Mg3Cd2ZnSe6 (magnesium cadmium zinc selenide) (P1), P1 ordered phase, 60% dissimilar pairs; LDA (remark: doubtful: it includes the strain energy of another functional's geometry); energy relative to the Cm ordering with 40% unlike pairs -3.983 meV atom⁻¹